formula & symmetry & method & remark & formation energy [eV/atom] \\
\hline
Ca$_2$AlTaO$_6$ & P4/mmm & LDA & - & -3.42 \\
HfCrCN & R3m & vdW-DF-cx & doubtful: it includes the strain energy of another functional's geometry & -0.96 \\